DFT results

When the etch step COF2(g) → COF (on 1 P) + F (on 1 In) (COF2 breaking its C-F bond) on bare InP(110) (1.47 nm² cell) is calculated with r2SCAN+rVV10 (remark: the saddle covers only a later part of the step), the F-C separation at the saddle point (bond broken in the reaction) is 1.64 Å and the lower bound on ν‡, the imaginary frequency at the saddle point is 142 cm⁻¹.
When the recoil ejection of SiCl2 from the surface of OH-bearing amorphous SiO2 in reconstructed form, with HCl added at 4.1 per nm² (kick along the outward normal to the group SiCl2 as a whole, which has 2 Si-O bonds to the surface and whose Si lies 2.29 Å below the highest atom, 1.45 nm² cell at 0 K) is calculated with HSE06 on r2SCAN geometries (remark: not checked against measurements; a learned potential made the glass), the neutral SiCl2 removal energy at frozen geometry is 10.03 eV.